Computed values

bare monoclinic WO3(001) slab, recoil ejection of WO from the surface, kick along the outward normal to the group WO as a whole, which has 5 W-O bonds to the surface and whose W lies 1.65 Å below the highest atom, 1.08 nm² cell at 0 K, one trajectory after a recoil of 13.67 eV, the departing fragment being the kicked atoms with any ligands that hung on them, less any that have broken away; r2SCAN molecular dynamics (remark: may be off, as the trajectory didn't conserve energy well); vertical rise of the escaping fragment at 179.51 fs 3.52 Å; vertical rise of the escaping fragment at 218.5 fs 4.03 Å; vertical rise of the escaping fragment at 260.5 fs 4.51 Å; vertical rise of the escaping fragment at 311.5 fs 5.01 Å; vertical rise of the escaping fragment at 356.5 fs 5.50 Å